Relaxed structures from a DFT study of an adatom of Pd on free-standing monolayer 1T-HfSe2

They can include metastable forms and reference structures, such as a clean host or a free molecule. Learned potentials proposed many of the starting structures, and made any amorphous part.

A slab (Hf36PdSe72, charge +2), relaxed in HSE06:
109
Lattice="22.623 0 0 -11.3115 19.5921 0 0 0 19" pbc="T T F"
Se -0.014 4.352 7.448
Se 3.8 4.363 7.434
Se -1.904 7.616 7.441
Se 1.885 7.621 7.415
Se 5.676 7.613 7.43
Se -3.788 10.882 7.434
Se -0.01 10.891 7.412
Se 3.774 10.887 7.407
Se 7.552 10.866 7.421
Se 11.32 10.859 7.446
Se 9.432 14.116 7.409
Se 13.19 14.116 7.417
Se -5.669 14.153 7.424
Se -1.896 14.165 7.421
Se 1.881 14.167 7.417
Se 5.656 14.158 7.411
Se -7.563 17.439 7.447
Se -3.776 17.439 7.443
Se 11.307 17.429 7.44
Se 1.879 1.096 7.451
Se 5.676 1.112 7.452
Se 9.433 1.099 7.486
Se 13.201 1.102 7.503
Se 16.954 1.113 7.497
Se 20.727 1.1 7.474
Se 7.559 4.348 7.475
Se 11.324 4.342 7.505
Se 15.084 4.346 7.519
Se 18.825 4.355 7.488
Se 9.444 7.599 7.464
Se 13.204 7.598 7.487
Se 16.954 7.607 7.478
Se 15.077 10.866 7.451
Se -0.003 17.443 7.456
Se 3.769 17.444 7.456
Se 7.544 17.443 7.453
Hf -0.011 0.019 8.947
Hf 9.416 16.261 8.949
Hf 13.193 16.258 8.947
Hf 3.821 0.036 8.974
Hf 7.561 0.002 9.032
Hf 18.803 0.016 9.015
Hf -1.91 3.312 9.016
Hf 1.92 3.313 8.974
Hf 5.679 3.294 9.039
Hf 7.548 6.539 9.02
Hf -3.774 6.555 9.034
Hf 0.007 6.557 8.985
Hf 3.779 6.556 8.982
Hf -5.656 9.795 9.018
Hf -1.882 9.805 8.981
Hf 1.887 9.806 8.964
Hf 5.656 9.795 8.975
Hf 9.424 9.782 9.006
Hf 13.195 9.781 9.03
Hf 7.528 13.037 8.97
Hf 11.306 13.019 9
Hf 15.09 13.039 8.994
Hf -3.765 13.058 8.979
Hf 0 13.062 8.969
Hf 3.765 13.054 8.965
Hf -5.644 16.315 8.98
Hf -1.882 16.321 8.992
Hf 1.882 16.318 8.995
Hf 5.644 16.306 8.987
Hf 11.312 0 9.05
Hf 9.434 3.276 9.063
Hf 13.193 3.273 9.087
Hf 16.95 3.284 9.1
Hf 11.312 6.53 9.054
Hf 15.076 6.534 9.069
Hf 3.751 19.587 9.058
Se 1.899 5.47 10.543
Se 0.007 8.724 10.54
Se 3.766 8.723 10.536
Se -1.884 11.983 10.539
Se 1.884 11.978 10.528
Se 5.648 11.973 10.532
Se -7.546 15.234 10.539
Se -3.781 15.238 10.547
Se -0.005 15.23 10.548
Se 3.772 15.225 10.545
Se 7.538 15.208 10.532
Se 11.308 15.23 10.534
Se 3.759 2.182 10.558
Se 7.531 2.17 10.599
Se 11.305 2.163 10.624
Se 15.085 2.159 10.636
Se 18.88 2.168 10.598
Se 0.037 2.285 10.59
Se 9.417 5.449 10.606
Se 13.197 5.448 10.63
Se -1.866 5.463 10.576
Se 5.646 5.461 10.573
Se 16.985 5.461 10.625
Se -3.755 8.728 10.575
Se 7.53 8.718 10.562
Se 11.305 8.715 10.59
Se 15.089 8.724 10.598
Se -5.65 11.987 10.56
Se 9.415 11.97 10.551
Se 13.198 11.978 10.565
Se -9.33 18.414 10.594
Se 9.364 18.392 10.596
Se -5.676 18.494 10.562
Se -1.898 18.484 10.588
Se 1.885 18.477 10.598
Se 5.674 18.476 10.586
Pd -11.276 19.534 11.593

A slab (Hf36PdSe72, charge +1, net moment 1 μB), relaxed in HSE06:
109
Lattice="22.623 0 0 -11.3115 19.5921 0 0 0 19" pbc="T T F"
Se 1.889 1.089 7.42
Se 5.662 1.103 7.422
Se 9.423 1.094 7.421
Se 13.199 1.093 7.42
Se 16.959 1.105 7.417
Se 20.736 1.088 7.415
Se 0.003 4.347 7.394
Se 7.542 4.346 7.424
Se 11.309 4.346 7.424
Se 15.076 4.348 7.418
Se 3.791 4.355 7.404
Se 18.828 4.358 7.394
Se -1.889 7.621 7.368
Se 1.892 7.62 7.372
Se 5.667 7.614 7.392
Se 9.428 7.605 7.406
Se 13.191 7.605 7.403
Se 16.954 7.615 7.385
Se -3.776 10.888 7.366
Se 0.002 10.892 7.361
Se 3.779 10.888 7.371
Se 7.548 10.874 7.385
Se 11.31 10.864 7.391
Se 15.075 10.873 7.38
Se 9.435 14.116 7.374
Se 13.189 14.114 7.37
Se -5.661 14.157 7.375
Se -1.886 14.161 7.37
Se 1.89 14.162 7.372
Se 5.665 14.158 7.381
Se -7.558 17.44 7.421
Se -3.776 17.431 7.401
Se 0.002 17.43 7.397
Se 3.78 17.431 7.402
Se 7.564 17.44 7.428
Se 11.311 17.426 7.397
Hf 0.003 0.017 8.904
Hf 1.913 3.309 8.946
Hf 20.708 3.309 8.934
Hf -3.774 6.553 8.939
Hf -0.001 6.555 8.928
Hf 3.774 6.553 8.946
Hf -5.653 9.794 8.932
Hf -1.884 9.807 8.917
Hf 1.884 9.807 8.92
Hf 5.653 9.794 8.938
Hf -7.525 13.038 8.936
Hf 7.527 13.037 8.943
Hf -3.765 13.06 8.923
Hf 0.001 13.064 8.923
Hf 3.766 13.061 8.927
Hf 9.433 16.248 8.91
Hf -5.649 16.315 8.948
Hf -1.883 16.322 8.94
Hf 1.885 16.323 8.942
Hf 13.195 16.251 8.905
Hf 3.823 0.03 8.963
Hf 11.311 0 8.972
Hf 15.06 -0.002 8.982
Hf 18.798 0.038 8.956
Hf 5.675 3.287 9
Hf 9.432 3.27 8.991
Hf 13.19 3.271 8.989
Hf 16.946 3.291 8.992
Hf 7.546 6.535 8.971
Hf 11.311 6.528 8.977
Hf 15.077 6.537 8.965
Hf 9.424 9.78 8.958
Hf 13.2 9.781 8.954
Hf 11.314 13.013 8.958
Hf 5.652 16.318 8.952
Hf -3.75 19.589 8.982
Se 3.757 2.184 10.53
Se 7.541 2.173 10.545
Se 11.312 2.169 10.542
Se 15.082 2.176 10.541
Se 18.863 2.189 10.523
Se -0.011 2.284 10.525
Se 9.424 5.447 10.538
Se 13.2 5.448 10.535
Se -1.888 5.47 10.495
Se 1.883 5.468 10.501
Se 5.646 5.461 10.53
Se 16.976 5.462 10.523
Se -3.764 8.723 10.49
Se -0.001 8.721 10.482
Se 3.763 8.723 10.496
Se 7.533 8.715 10.515
Se 11.313 8.709 10.521
Se 15.091 8.715 10.511
Se -5.647 11.973 10.491
Se -1.883 11.977 10.481
Se 1.884 11.977 10.483
Se 5.649 11.974 10.498
Se 9.421 11.966 10.508
Se 13.206 11.965 10.506
Se -7.545 15.218 10.491
Se -3.77 15.231 10.498
Se 0.001 15.233 10.495
Se 3.773 15.233 10.501
Se 7.55 15.223 10.496
Se 11.315 15.221 10.495
Se -9.378 18.411 10.545
Se 9.376 18.422 10.55
Se -5.661 18.494 10.525
Se -1.883 18.489 10.527
Se 1.885 18.49 10.527
Se 5.664 18.5 10.524
Pd 11.306 19.527 11.639

A slab (Hf36PdSe72), relaxed in HSE06:
109
Lattice="22.623 0 0 -11.3115 19.5921 0 0 0 19" pbc="T T F"
Se 5.629 1.067 7.642
Se 9.426 1.068 7.608
Se 13.224 1.068 7.641
Se 3.759 4.348 7.614
Se 7.534 4.342 7.579
Se 11.319 4.342 7.579
Se 15.095 4.348 7.615
Se 1.853 7.608 7.641
Se 5.642 7.62 7.578
Se 9.427 7.62 7.56
Se 13.212 7.62 7.58
Se 17 7.608 7.641
Se -3.758 10.884 7.64
Se -0.012 10.884 7.639
Se 3.752 10.896 7.607
Se 7.535 10.898 7.579
Se 11.319 10.899 7.58
Se 15.101 10.896 7.609
Se -5.651 14.162 7.641
Se -1.885 14.151 7.637
Se 1.88 14.162 7.639
Se 5.65 14.185 7.641
Se 9.427 14.165 7.615
Se 13.203 14.185 7.643
Se -3.778 17.406 7.64
Se 0.007 17.406 7.64
Se -1.885 7.599 7.689
Se -7.559 17.427 7.69
Se 3.789 17.427 7.688
Se 1.82 1.048 7.759
Se 17.034 1.049 7.759
Se -0.068 4.319 7.758
Se 18.922 4.317 7.76
Se 7.539 17.494 7.759
Se 11.314 17.495 7.761
Se 20.739 1.089 7.864
Hf 9.427 3.267 9.134
Hf 7.543 6.532 9.121
Hf 11.31 6.533 9.121
Hf 5.656 9.796 9.134
Hf 9.427 9.795 9.121
Hf 13.198 9.796 9.135
Hf 1.915 3.283 9.182
Hf 5.669 3.263 9.168
Hf 13.186 3.263 9.168
Hf 16.941 3.281 9.185
Hf 3.774 6.544 9.168
Hf 15.08 6.542 9.169
Hf -5.653 9.799 9.182
Hf -1.885 9.792 9.215
Hf 1.883 9.8 9.18
Hf -7.537 13.064 9.182
Hf -3.769 13.063 9.197
Hf -0.001 13.063 9.197
Hf 3.767 13.064 9.18
Hf 7.531 13.053 9.168
Hf 11.321 13.052 9.17
Hf -5.66 16.33 9.216
Hf -1.885 16.326 9.197
Hf 1.89 16.331 9.214
Hf 9.427 16.292 9.184
Hf -3.769 19.589 9.181
Hf -0.001 19.59 9.181
Hf 3.771 0.009 9.255
Hf 15.082 0.009 9.253
Hf 0.008 6.528 9.254
Hf 18.846 6.527 9.254
Hf 5.663 16.324 9.254
Hf 13.19 16.323 9.255
Hf 18.873 0.01 9.462
Hf 22.607 0.012 9.463
Hf 20.741 3.246 9.462
Se 7.559 2.19 10.718
Se 11.295 2.19 10.718
Se 5.678 5.456 10.703
Se 9.427 5.451 10.681
Se 13.176 5.455 10.704
Se 3.79 8.718 10.717
Se 7.547 8.705 10.681
Se 11.305 8.705 10.682
Se 15.063 8.717 10.718
Se 9.426 11.949 10.703
Se -5.66 11.971 10.745
Se 1.891 11.971 10.744
Se 5.657 11.953 10.717
Se 13.195 11.953 10.719
Se -1.885 18.511 10.744
Se 3.819 2.209 10.765
Se 15.034 2.207 10.766
Se 1.936 5.471 10.765
Se 16.918 5.47 10.766
Se -3.784 8.731 10.774
Se 0.014 8.732 10.774
Se -1.885 11.981 10.759
Se -7.528 15.216 10.776
Se -3.764 15.236 10.76
Se -0.006 15.236 10.759
Se 3.757 15.215 10.774
Se 7.543 15.182 10.765
Se 11.31 15.183 10.767
Se -5.628 18.505 10.775
Se 1.859 18.505 10.774
Se 0.2 2.295 10.947
Se -1.885 5.503 10.873
Se 9.424 18.275 10.949
Se -9.375 18.475 10.875
Se 5.604 18.475 10.873
Se 18.655 2.291 10.951
Pd 20.743 1.088 11.44

A slab (Hf36PdSe72, charge -1, net moment 1 μB), relaxed in r2SCAN+rVV10:
109
Lattice="22.5286 0 0 -11.2643 19.5103 0 0 0 19" pbc="T T F"
Se 7.504 4.323 7.627
Se 11.273 4.323 7.627
Se 5.619 7.589 7.627
Se 9.389 7.588 7.599
Se 13.159 7.589 7.627
Se 7.503 10.852 7.626
Se 11.275 10.853 7.627
Se 5.607 1.062 7.688
Se 9.388 1.063 7.66
Se 13.17 1.062 7.686
Se 3.741 4.328 7.668
Se 15.036 4.328 7.667
Se -1.876 7.567 7.743
Se 1.846 7.576 7.688
Se 16.931 7.577 7.688
Se -3.742 10.838 7.694
Se -0.01 10.838 7.693
Se 3.737 10.85 7.659
Se 15.04 10.851 7.661
Se -5.627 14.102 7.694
Se -1.876 14.091 7.688
Se 1.875 14.103 7.692
Se 5.628 14.126 7.686
Se 9.389 14.109 7.666
Se 13.15 14.125 7.688
Se -3.761 17.334 7.694
Se 0.009 17.334 7.693
Se -7.525 17.354 7.743
Se 3.775 17.354 7.741
Se 1.819 1.049 7.808
Se 16.959 1.05 7.807
Se -0.059 4.302 7.808
Se 18.837 4.302 7.808
Se 7.511 17.414 7.807
Se 11.267 17.414 7.808
Se 20.653 1.085 7.889
Hf 7.51 0.003 9.235
Hf 11.268 0.003 9.234
Hf 1.901 3.265 9.249
Hf 5.641 3.252 9.217
Hf 9.389 3.255 9.182
Hf 13.137 3.253 9.216
Hf 16.877 3.263 9.249
Hf 3.76 6.51 9.217
Hf 7.512 6.504 9.164
Hf 11.266 6.504 9.164
Hf 15.018 6.509 9.217
Hf -5.632 9.753 9.236
Hf 1.88 9.754 9.234
Hf 5.636 9.754 9.181
Hf 9.389 9.756 9.164
Hf 13.142 9.754 9.182
Hf -7.51 13.008 9.236
Hf -3.754 13.007 9.249
Hf 0.003 13.006 9.248
Hf 3.759 13.008 9.233
Hf 7.506 13.001 9.216
Hf 11.27 13.001 9.218
Hf 9.388 16.231 9.246
Hf -1.877 16.261 9.248
Hf 3.755 0.01 9.308
Hf 15.022 0.009 9.305
Hf 0.009 6.499 9.308
Hf 18.768 6.497 9.307
Hf -1.877 9.75 9.267
Hf -5.637 16.262 9.267
Hf 1.882 16.262 9.266
Hf 5.641 16.258 9.306
Hf 13.134 16.256 9.306
Hf 18.793 0.009 9.494
Hf 22.516 0.009 9.496
Hf 20.654 3.236 9.494
Se 9.389 5.429 10.726
Se 7.519 8.668 10.725
Se 11.259 8.668 10.726
Se 3.81 2.195 10.819
Se 7.53 2.183 10.767
Se 11.248 2.183 10.767
Se 14.968 2.195 10.818
Se 5.657 5.434 10.759
Se 13.12 5.433 10.758
Se 1.929 5.454 10.819
Se 16.849 5.453 10.819
Se -3.765 8.696 10.826
Se 0.014 8.696 10.826
Se 3.779 8.682 10.767
Se 14.999 8.681 10.768
Se -5.636 11.921 10.8
Se -1.875 11.931 10.81
Se 1.885 11.921 10.798
Se 5.637 11.901 10.766
Se 9.388 11.897 10.758
Se 13.14 11.9 10.768
Se 7.508 15.116 10.817
Se 11.269 15.116 10.818
Se -7.493 15.153 10.826
Se -3.747 15.172 10.81
Se -0.004 15.172 10.809
Se 3.742 15.153 10.824
Se -5.603 18.426 10.826
Se -1.875 18.433 10.799
Se 1.852 18.426 10.824
Se -1.876 5.475 10.93
Se -9.338 18.399 10.93
Se 5.586 18.399 10.928
Se 0.216 2.292 11.012
Se 18.562 2.291 11.01
Se 9.388 18.181 11.009
Pd 20.653 1.085 11.401

A slab (Hf36PdSe72, charge -1, net moment 1 μB), relaxed in HSE06:
109
Lattice="22.623 0 0 -11.3115 19.5921 0 0 0 19" pbc="T T F"
Se 9.426 1.067 7.641
Se 3.755 4.345 7.646
Se 7.535 4.34 7.608
Se 11.319 4.34 7.608
Se 15.098 4.345 7.645
Se 5.641 7.62 7.608
Se 9.427 7.619 7.58
Se 13.212 7.62 7.608
Se 3.752 10.895 7.641
Se 7.533 10.897 7.608
Se 11.32 10.897 7.608
Se 15.101 10.896 7.642
Se 9.427 14.168 7.646
Se 5.628 1.066 7.668
Se 13.224 1.066 7.667
Se -1.885 7.598 7.723
Se 1.852 7.607 7.668
Se 17.001 7.607 7.668
Se -3.758 10.883 7.675
Se -0.011 10.883 7.674
Se -5.651 14.161 7.675
Se -1.885 14.15 7.671
Se 1.881 14.161 7.674
Se 5.65 14.185 7.668
Se 13.203 14.185 7.669
Se -7.559 17.426 7.724
Se -3.778 17.406 7.675
Se 0.008 17.406 7.674
Se 3.789 17.426 7.723
Se 1.822 1.049 7.791
Se 17.032 1.049 7.79
Se -0.066 4.318 7.791
Se 18.919 4.318 7.79
Se 7.539 17.49 7.791
Se 11.314 17.49 7.791
Se 20.738 1.088 7.884
Hf 7.541 6.53 9.146
Hf 11.312 6.531 9.146
Hf 9.427 9.797 9.147
Hf 7.539 0.003 9.216
Hf 11.315 0.003 9.216
Hf 1.906 3.277 9.227
Hf 5.662 3.265 9.198
Hf 9.427 3.267 9.163
Hf 13.192 3.265 9.197
Hf 16.948 3.277 9.225
Hf 3.773 6.536 9.198
Hf 15.08 6.535 9.198
Hf -1.885 9.789 9.248
Hf 1.886 9.793 9.216
Hf 5.657 9.795 9.164
Hf 13.196 9.795 9.164
Hf 16.967 9.792 9.216
Hf -3.772 13.061 9.231
Hf 0.002 13.061 9.231
Hf 3.775 13.063 9.216
Hf 7.538 13.057 9.198
Hf 11.315 13.056 9.199
Hf 15.079 13.063 9.217
Hf -5.662 16.331 9.249
Hf -1.885 16.329 9.231
Hf 1.892 16.331 9.248
Hf 9.426 16.303 9.226
Hf 3.766 0.01 9.29
Hf 15.087 0.01 9.288
Hf 0.006 6.522 9.289
Hf 18.847 6.522 9.288
Hf 5.667 16.327 9.289
Hf 13.186 16.326 9.289
Hf 18.872 0.011 9.491
Hf 22.605 0.01 9.492
Hf 20.739 3.245 9.491
Se 7.559 2.192 10.75
Se 11.295 2.192 10.749
Se 5.679 5.455 10.741
Se 9.427 5.451 10.708
Se 13.175 5.455 10.74
Se 3.792 8.716 10.75
Se 7.549 8.703 10.708
Se 11.304 8.703 10.708
Se 15.061 8.715 10.75
Se 9.426 11.947 10.741
Se 5.66 11.951 10.75
Se 3.821 2.205 10.8
Se 15.032 2.205 10.799
Se 1.935 5.472 10.8
Se 16.918 5.472 10.799
Se -3.783 8.731 10.808
Se 0.014 8.731 10.808
Se -5.661 11.969 10.781
Se -1.885 11.98 10.792
Se 1.892 11.97 10.78
Se 13.193 11.95 10.75
Se -7.527 15.216 10.808
Se -3.764 15.235 10.792
Se -0.005 15.235 10.792
Se 3.757 15.216 10.807
Se 7.54 15.181 10.8
Se 11.313 15.181 10.8
Se -5.628 18.504 10.808
Se -1.885 18.511 10.78
Se 1.859 18.504 10.807
Se -1.885 5.502 10.917
Se -9.375 18.474 10.918
Se 5.604 18.474 10.916
Se 0.209 2.298 10.992
Se 18.643 2.298 10.992
Se 9.426 18.263 10.992
Pd 20.737 1.089 11.42

A slab (Hf36PdSe72, charge -2), relaxed in r2SCAN+rVV10:
109
Lattice="22.5286 0 0 -11.2643 19.5103 0 0 0 19" pbc="T T F"
Se 7.509 4.335 7.63
Se 1.862 1.075 7.688
Se 5.627 1.075 7.656
Se 9.392 1.075 7.655
Se 13.157 1.075 7.686
Se -0.028 4.319 7.695
Se 3.745 4.335 7.657
Se 11.274 4.336 7.656
Se 15.048 4.32 7.694
Se 18.774 4.309 7.749
Se -1.885 7.58 7.693
Se 1.867 7.593 7.675
Se 5.627 7.595 7.656
Se 9.392 7.595 7.656
Se 13.153 7.593 7.675
Se 16.904 7.58 7.693
Se -3.755 10.838 7.677
Se 0.003 10.848 7.692
Se 15.017 10.848 7.692
Se 3.754 10.871 7.693
Se 7.51 10.856 7.686
Se 11.265 10.871 7.693
Se -5.642 14.088 7.691
Se -1.868 14.088 7.691
Se 1.901 14.103 7.747
Se 13.12 14.104 7.748
Se -7.537 17.326 7.694
Se -3.755 17.33 7.673
Se 0.028 17.325 7.692
Se 16.955 1.048 7.82
Se 20.593 1.047 7.821
Se 5.634 14.159 7.819
Se 9.385 14.159 7.819
Se 3.816 17.31 7.819
Se 11.204 17.31 7.82
Se 7.509 17.342 7.894
Hf 3.758 0.002 9.239
Hf 7.51 0.003 9.206
Hf 11.262 0.001 9.237
Hf 1.881 3.253 9.24
Hf 5.632 3.251 9.201
Hf 9.388 3.251 9.2
Hf 13.14 3.253 9.238
Hf 0.004 6.497 9.245
Hf 3.758 6.502 9.208
Hf 7.51 6.505 9.201
Hf 11.262 6.502 9.208
Hf 15.016 6.496 9.244
Hf -1.875 9.753 9.241
Hf 1.885 9.756 9.243
Hf 5.632 9.752 9.238
Hf 9.387 9.752 9.237
Hf 13.135 9.755 9.244
Hf 16.894 9.753 9.242
Hf -3.755 13.01 9.24
Hf -5.636 16.264 9.243
Hf -1.873 16.265 9.242
Hf 0.016 0.009 9.273
Hf 15.002 0.009 9.271
Hf -1.871 3.244 9.318
Hf 16.891 3.242 9.318
Hf 18.774 6.496 9.264
Hf 0.006 13.01 9.262
Hf 3.765 13.005 9.317
Hf 7.51 12.987 9.271
Hf 11.255 13.005 9.316
Hf 15.013 13.01 9.263
Hf -9.39 16.268 9.317
Hf 1.881 16.267 9.316
Hf 5.646 16.266 9.505
Hf 9.373 16.266 9.506
Hf 7.509 19.494 9.507
Se 0.044 2.202 10.837
Se 3.773 2.178 10.795
Se 7.51 2.172 10.76
Se 11.246 2.178 10.793
Se 14.975 2.202 10.836
Se -1.869 5.446 10.831
Se 1.894 5.43 10.788
Se 5.636 5.417 10.761
Se 9.383 5.417 10.76
Se 13.125 5.43 10.788
Se 16.888 5.446 10.831
Se -3.754 8.68 10.804
Se 0.001 8.671 10.805
Se 3.754 8.652 10.787
Se 7.51 8.651 10.793
Se 11.265 8.652 10.787
Se 15.018 8.671 10.806
Se -5.624 11.919 10.803
Se -1.884 11.919 10.802
Se 1.858 11.902 10.829
Se 5.625 11.868 10.835
Se 9.395 11.868 10.835
Se 13.161 11.902 10.83
Se -7.481 15.168 10.83
Se -3.754 15.176 10.804
Se -0.028 15.168 10.829
Se -9.335 18.446 10.836
Se -5.614 18.435 10.787
Se -1.895 18.435 10.786
Se 1.826 18.447 10.835
Se 3.705 15.146 10.949
Se 11.314 15.145 10.949
Se 18.774 2.225 10.95
Se 7.51 14.918 11.035
Se 5.41 18.554 11.036
Se 9.608 18.553 11.036
Pd 7.508 17.341 11.37

A slab (Hf36PdSe72, charge -2, net moment 2 μB), relaxed in r2SCAN+rVV10:
109
Lattice="22.5286 0 0 -11.2643 19.5103 0 0 0 19" pbc="T T F"
Se 5.625 1.07 7.63
Se 9.398 1.068 7.63
Se 3.741 4.336 7.623
Se 7.511 4.336 7.602
Se 11.282 4.334 7.623
Se 5.626 7.602 7.629
Se 9.394 7.601 7.628
Se 1.86 1.072 7.671
Se 13.163 1.07 7.679
Se -0.032 4.322 7.688
Se 15.053 4.32 7.688
Se 18.776 4.311 7.736
Se -1.885 7.584 7.682
Se 1.861 7.599 7.66
Se 13.161 7.597 7.651
Se 16.909 7.582 7.683
Se -3.753 10.841 7.678
Se 0.001 10.852 7.684
Se 3.752 10.878 7.697
Se 7.509 10.861 7.672
Se 11.267 10.877 7.688
Se 15.023 10.85 7.675
Se -5.638 14.083 7.683
Se -1.865 14.084 7.691
Se 13.12 14.103 7.743
Se -7.538 17.321 7.69
Se -3.752 17.32 7.655
Se 0.032 17.32 7.697
Se 16.958 1.043 7.82
Se 20.592 1.043 7.82
Se 1.902 14.102 7.751
Se 5.636 14.16 7.826
Se 9.384 14.159 7.819
Se 3.818 17.306 7.823
Se 11.204 17.307 7.815
Se 7.509 17.342 7.905
Hf 3.763 -0.002 9.22
Hf 7.51 0 9.184
Hf 1.884 3.258 9.219
Hf 5.633 3.253 9.167
Hf 9.389 3.252 9.167
Hf 13.139 3.259 9.221
Hf 0.003 6.501 9.232
Hf 3.758 6.504 9.185
Hf 7.511 6.504 9.168
Hf 11.264 6.505 9.18
Hf 15.021 6.5 9.229
Hf 5.631 9.748 9.225
Hf 9.391 9.75 9.22
Hf -5.631 9.754 9.236
Hf -1.874 9.752 9.239
Hf 1.881 9.754 9.236
Hf 13.142 9.754 9.227
Hf -3.753 13.005 9.24
Hf -5.632 16.257 9.232
Hf -1.874 16.257 9.237
Hf -0.006 19.508 9.226
Hf 0.025 0.013 9.265
Hf 14.998 0.012 9.27
Hf -1.869 3.248 9.31
Hf 16.894 3.246 9.31
Hf -3.753 6.5 9.259
Hf 0.005 13.005 9.268
Hf 3.763 12.999 9.322
Hf 7.51 12.979 9.272
Hf 11.259 13 9.313
Hf 15.015 13.007 9.258
Hf -9.385 16.264 9.312
Hf 1.88 16.261 9.321
Hf 5.648 16.261 9.51
Hf 9.377 16.261 9.504
Hf 7.514 19.493 9.507
Se 7.511 2.174 10.732
Se 5.642 5.413 10.728
Se 9.383 5.414 10.729
Se 0.052 2.204 10.829
Se 3.781 2.179 10.761
Se 11.242 2.181 10.763
Se 14.973 2.205 10.831
Se -1.863 5.445 10.823
Se 1.899 5.427 10.771
Se 13.124 5.429 10.766
Se 16.886 5.447 10.824
Se 3.757 8.644 10.779
Se 7.514 8.64 10.764
Se 11.268 8.645 10.772
Se -3.754 8.677 10.807
Se 0.004 8.665 10.794
Se 15.018 8.667 10.788
Se -5.622 11.914 10.8
Se -1.886 11.914 10.808
Se 1.862 11.894 10.833
Se 5.627 11.856 10.837
Se 9.4 11.856 10.83
Se 13.163 11.895 10.825
Se -7.477 15.167 10.83
Se -3.754 15.175 10.795
Se -0.03 15.168 10.838
Se -9.327 18.448 10.826
Se -5.611 18.436 10.771
Se -1.896 18.437 10.772
Se 1.823 18.45 10.834
Se 18.776 2.226 10.936
Se 3.707 15.143 10.946
Se 11.317 15.143 10.938
Se 7.513 14.919 11.039
Se 5.423 18.548 11.031
Se 9.607 18.55 11.031
Pd 7.516 17.337 11.398

A slab (Hf36PdSe72, charge -2), relaxed in HSE06:
109
Lattice="22.623 0 0 -11.3115 19.5921 0 0 0 19" pbc="T T F"
Se 7.535 4.34 7.627
Se 11.318 4.34 7.627
Se 5.641 7.622 7.626
Se 9.427 7.621 7.592
Se 13.212 7.622 7.627
Se 7.532 10.899 7.629
Se 11.321 10.9 7.629
Se 5.626 1.066 7.683
Se 9.426 1.069 7.661
Se 13.227 1.066 7.683
Se 3.752 4.344 7.667
Se 15.1 4.344 7.667
Se -1.885 7.596 7.742
Se 1.851 7.606 7.679
Se 17.001 7.606 7.68
Se -3.76 10.882 7.69
Se -0.011 10.882 7.689
Se 3.754 10.896 7.659
Se 15.099 10.897 7.661
Se -5.655 14.163 7.693
Se -1.886 14.151 7.681
Se 1.884 14.163 7.691
Se 5.652 14.188 7.684
Se 9.426 14.172 7.673
Se 13.201 14.188 7.686
Se -7.562 17.427 7.749
Se -3.78 17.409 7.693
Se 0.009 17.409 7.692
Se 3.792 17.428 7.747
Se 1.824 1.052 7.817
Se 17.031 1.052 7.816
Se -0.061 4.318 7.813
Se 18.915 4.317 7.812
Se 7.542 17.487 7.819
Se 11.311 17.487 7.82
Se 20.738 1.087 7.904
Hf 7.536 0.007 9.237
Hf 11.317 0.008 9.237
Hf 5.658 3.267 9.218
Hf 9.427 3.269 9.183
Hf 13.196 3.268 9.218
Hf 3.773 6.533 9.217
Hf 7.539 6.53 9.164
Hf 11.313 6.531 9.164
Hf 15.081 6.531 9.216
Hf 1.888 9.79 9.233
Hf 5.658 9.795 9.182
Hf 9.426 9.799 9.166
Hf 13.195 9.795 9.184
Hf 16.964 9.789 9.235
Hf -3.774 13.061 9.245
Hf 0.004 13.06 9.244
Hf 3.779 13.065 9.236
Hf 7.54 13.059 9.221
Hf 11.312 13.058 9.223
Hf 15.074 13.064 9.239
Hf -1.885 16.332 9.246
Hf 3.764 0.011 9.315
Hf 15.09 0.012 9.315
Hf 1.904 3.277 9.261
Hf 16.952 3.275 9.258
Hf 0.005 6.522 9.31
Hf 18.847 6.52 9.309
Hf -1.886 9.788 9.262
Hf -5.664 16.333 9.268
Hf 1.893 16.333 9.266
Hf 5.668 16.33 9.316
Hf 9.426 16.306 9.266
Hf 13.184 16.328 9.318
Hf 18.869 0.009 9.517
Hf 22.609 0.01 9.516
Hf 20.74 3.249 9.511
Se 9.426 5.452 10.727
Se 7.548 8.704 10.727
Se 11.304 8.703 10.728
Se 3.825 2.205 10.827
Se 7.56 2.194 10.771
Se 11.293 2.193 10.77
Se 15.029 2.205 10.825
Se 1.935 5.478 10.824
Se 5.679 5.458 10.768
Se 13.174 5.457 10.768
Se 16.919 5.477 10.823
Se -3.782 8.735 10.825
Se 0.012 8.735 10.824
Se 3.792 8.718 10.769
Se 15.06 8.717 10.77
Se 5.658 11.949 10.771
Se 9.426 11.945 10.772
Se 13.194 11.949 10.773
Se -5.66 11.97 10.803
Se -1.885 11.98 10.806
Se 1.89 11.97 10.802
Se -7.523 15.215 10.831
Se -3.763 15.235 10.808
Se -0.007 15.235 10.807
Se 3.753 15.215 10.829
Se 7.535 15.179 10.83
Se 11.316 15.179 10.83
Se -5.626 18.502 10.83
Se -1.885 18.511 10.804
Se 1.856 18.502 10.829
Se -1.886 5.507 10.947
Se 0.215 2.305 11.023
Se 18.638 2.304 11.024
Se 9.425 18.255 11.03
Se -9.372 18.474 10.954
Se 5.6 18.473 10.954
Pd 20.74 1.088 11.408
